Within r²SCAN, monoclinic TlHgVO5 in C2/c, monoclinic is found to have a formation energy of -1.42 eV per atom.
Within r2SCAN+rVV10, NpPdBi in F-43m is found to have a nearest neighbours (Np–Pd) of 2.93 Å and a nearest neighbours (Pd–Bi) of 2.93 Å.